ScInGaN3 in P3m1
functional: DFT-PBE
hole effective mass (harmonic mean over directions): 0.675 mₑ